Calculated properties

According to r2SCAN meta-GGA, Cu-segregated Ir(111)/TiN(001) coincidence interface (on the most loosely packed Ir site, 1.02 nm²/solute, 16:11 matched surface cells, rotated 4.3°, TiN strained by 3.6%/0.3%) (remark: not checked against measurements; an idealized interface, with no sites tried inside the TiN) has a segregation energy relative to a substitutional site in bulk Ir (negative = favorable segregation) of -0.09 eV.
At the r2SCAN meta-GGA level, Mo at the coincidence interface of Ir(111) with N-terminated wurtzite AlN(000-1) (substituting on the most compressed Ir site, one solute atom per 0.77 nm², matched at 4:3 surface cells, rotated by 30°, AlN strained by 1% and 1%) (remark: not checked against measurements; an idealized interface, with no sites tried inside the AlN) shows a segregation energy relative to a substitutional site in bulk Ir (negative = favorable segregation) of -0.04 eV.
At the r2SCAN meta-GGA level, W-doped Ir(111)/bcc Ta(110) coincidence interface (solute on the most compressed Ir position, 1 solute per 0.77 nm² of interface area, 6:5 surface unit-cell matching, 19.5° relative rotation, Ta strains 0.8% and -1.3%) (remark: not checked against measurements; an idealized interface, with no sites tried inside the Ta) shows a segregation energy relative to a substitutional site in bulk Ir (negative = favorable segregation) of 0.16 eV.
According to r2SCAN meta-GGA, tantalum at the coincidence-lattice interface of iridium (111) with the oxygen-terminated (0001) face of α-quartz SiO₂ (on the most loosely packed Ir site, 0.83 nm²/solute, 13:4 matched surface cells, rotated 13.9°, SiO₂ strained by -0.4%/-0.4%) (remark: not checked against measurements; an idealized interface, with no sites tried inside the SiO2; the partner has distorted; may depend strongly on the coverage) has a segregation energy relative to a substitutional site in bulk Ir (negative = favorable segregation) of 0.03 eV.
According to r2SCAN meta-GGA, Ta at the fcc Ir Σ5 (310)[001] symmetric tilt GB (solute on the Ir site 0.6 Å away from the interface plane, boundary area of 0.94 nm² per solute atom) (remark: this method missed its lab check) has a segregation energy relative to a substitutional site in bulk Ir (negative = favorable segregation) of 0.54 eV.
According to r2SCAN meta-GGA, Cl at the coincidence interface of Ir(111) with N-terminated WC-type TaN(0001) (one solute atom per 1.02 nm², matched at 16:13 surface cells, rotated by 13.9°, TaN strained by 2.7% and 2.7%) (remark: not checked against measurements; an idealized interface, with no sites tried inside the TaN) has a segregation energy at the most stable site, relative to a substitutional site in bulk Ir (negative = favorable segregation) of -3.92 eV.
According to DFT (PBEsol), Mg at the Ir(111)/α-Al₂O₃(0001) coincidence interface with Al-terminated α-Al₂O₃ (solute coverage 1 atom per 0.77 nm², 3:1 coincidence cell, 30° rotation, Al₂O₃ strained -1.1% and -1.1%) (remark: not checked against measurements; an idealized interface, with no sites tried inside the Al2O3; the cell's two interfaces act on each other across the thin layer) has a segregation energy at the most stable site, relative to a substitutional site in bulk Ir (negative = favorable segregation) of -0.48 eV.
At the r²SCAN+rVV10 level, W at the coincidence interface of Ir(111) with two sheets of graphene (solute substituted into the most open Ir site, one per 0.83 nm², 13:16 surface cells matched, rotation angle 13.9°, graphene strains -0.5% and -0.5%) (remark: not checked against measurements; an idealized interface, with no sites tried inside the graphene) shows a segregation energy relative to a substitutional site in bulk Ir (negative = favorable segregation) of 0.52 eV.